α-cristobalite SiO2 (101) with a trimethylsiloxy grafting density of 2.4 nm⁻² and a surface OH density of 2.4 nm⁻², C atom (in C3H6O; bonded to O and 2 C, and to C of the surface) of reacted acetone (turned into C4H9O (with CH3 from the slab, on Si)), areal coverage of 0.61 per square nanometer by PBEsol ΔSCF on r²SCAN+rVV10 geometries (remark: its lab check passed, but had no case like this; one of several forms of this termination; other products may be lower) → core-level C 1s binding energy (from the vacuum level of the adsorbate-free surface, calibrated to one measured line) 291.23 eV